{"compound": "PtSSe", "system": "sheet, two layers, parallel, Se over Se", "method": "DFT-HSE06", "remark": "doubtful", "electron affinity [eV]": 5.23}
{"compound": "Bi2Te3", "system": "isolated sheet, 2L, θ = 180°, Te atop Te", "method": "DFT-HSE06", "electron affinity [eV]": 4.21}
{"compound": "MoSe2", "system": "isolated sheet, bilayer, parallel stacking, Se above a hollow site", "method": "PBE+SOC", "remark": "doubtful", "electron affinity [eV]": 3.85}
{"compound": "HfSe2", "system": "isolated sheet", "method": "PBE+D3(BJ)", "electron affinity [eV]": 4.95}
{"compound": "InTe", "system": "isolated sheet, bilayer, 180° twist, Te on top of In", "method": "optB86b-vdW", "electron affinity [eV]": 4.30}
{"compound": "InGaTe2", "system": "sheet, two layers, turned 180°, Te over a hollow", "method": "PBE+D3(BJ)", "remark": "doubtful", "electron affinity [eV]": 4.23}
{"compound": "InSe", "system": "sheet, two layers, parallel, Se over a hollow", "method": "PBE+D3(BJ)", "electron affinity [eV]": 4.59}
{"compound": "MoTe2", "system": "isolated sheet, 2L, θ = 180°, Te atop Te", "method": "HSE06@PBE", "electron affinity [eV]": 3.46}
{"compound": "WTe2", "system": "sheet, two layers, parallel, Te over a hollow", "method": "DFT (LDA)", "remark": "doubtful", "electron affinity [eV]": 3.88}
{"compound": "InS", "system": "sheet, two layers, turned 180°, S over In", "method": "DFT-HSE06", "electron affinity [eV]": 4.34}
{"compound": "CaCl2", "system": "isolated sheet, two stacked monolayers, same orientation, chlorine above deeper-lying chlorine", "method": "HSE06@PBE", "electron affinity [eV]": 1.79}
{"compound": "PbBr2", "system": "isolated sheet", "method": "DFT (LDA)", "electron affinity [eV]": 4.60}